First-principles data

formula	space group	case	method	work function [eV]
V$_5$Mo$_7$ (100)	C2/m	film thickness 19.4 Å	HSE12s	4.65